Simulation summary

Y2AuCuSi2 (P-6m2), neutral Au vacancy, 24-atom cell by DFT (r2SCAN) -> density of states within about 0.4 eV of the Fermi level 0.378 states/eV per atom
Ge2Te3 (#166) by DFT (r2SCAN) -> density of states within about 0.2 eV of the Fermi level 0.569 states/eV per atom